| Formula | Space group | Method | Remark | Energy of mixing from Y2Sc3In3N8 and Y2Al3In3N8 in the Cmm2 structure [meV/atom] |
|---|---|---|---|---|
| Y2Sc2AlIn3N8 | P2 | PET-OMAD-S (machine-learned potential) | doubtful: the cell and its end members may not have kept one structure | 58.95 |